EAM (force field) run on Co₂FeNi₄(112̄0) slab in R3̄m, rhombohedral, d_slab = 4.9 Å finished: surface energy = 2.07 J/m2
PBE run on MoSi2-type CuHf₂(1 0 0) slab in I4/mmm, tetragonal, d_slab = 7.8 Å (remark: doubtful: it includes the strain energy of another functional's geometry) finished: surface energy = 2.09 J/m2